Simulation summary

Formula & Space group & Case & Method & Remark & Result \\
\hline
Zr6PdSi2 & P-62m & - & r²SCAN & - & heat of formation -0.63 eV atom⁻¹ \\
YAl3Hf2N4 & Cm & - & HSEsol & doubtful: it includes the strain energy of another functional's geometry & formation energy referenced to the R-3m phases of Al2HfN2 and Y2HfN2 59.40 meV per atom \\
CsCl-type LiPd & Pm-3m & ε_biax = +2% in the (111) plane & r²SCAN & - & minimum optical phonon frequency ω_min at the Γ point (imaginary modes negative) 348.6 cm⁻¹ \\
Cu2CaSiS3Se & Cm & - & r²SCAN+SOC & - & effective mass of electrons 0.38 m₀ \\
MgNi2P2 & Fmmm & - & HSE12 & - & V/N 13.0 Å³ per atom \\
ordered In0.5Ga0.5YN2 & R3m & uniaxial strain ∥ [11-20]: +3.6% & GGA-PBEsol & without LO-TO splitting & maximum zone-center phonon frequency (no LO-TO splitting) 640 cm⁻¹ \\
Ga7P3As2Sb2 & R3m & +1.2% shear strain between [11-20] and [0001] & PET-OMat-S (machine-learned potential) & without LO-TO splitting & maximum zone-center phonon frequency (no LO-TO splitting) 348 cm⁻¹ \\
Ge6S5Se & P-3m1 & - & WC & doubtful: it includes the strain energy of another functional's geometry & heat of formation -0.29 eV atom⁻¹ \\